DFT results

| Compound | Symmetry | Functional | Calculated electronic band gap [eV] |
|---|---|---|---|
| potassium metaarsenate (KAsO3) | P-1, #2 | DFT-r2SCAN | 4.2 |
| K7O2I2Cl | I4/mmm | DFT-HSE06 | 2.5 |
| cubic rubidium tetrahydroborate | F-43m, #216 | DFT-HSE06 | 7.3 |
| Ba3O2(AsO4) | Cmc2_1, #36 | DFT-HSE06 | 1.1 |
| tristrontium uranate (Sr3UO6) | P2_1/c, #14 | DFT-HSE06 | 4.1 |
| Na3Ce2NpSe6 | C2/m | r²SCAN+rVV10 | 0.8 |
| AuAsF6 | F-43m, #216 | DFT-HSE06 | 3.1 |
| CoNpI6 | C2/m, #12 | DFT-HSE06 | 2.0 |